First-principles data

* gaseous Sr(allyl)⁻, singlet, anion of: (allyl)strontium: ωB97X-D3(BJ) shortest Sr–C bond length (central atom to ligand) 2.785 angstrom, center-to-ligand d_max(Sr–C) 2.796 angstrom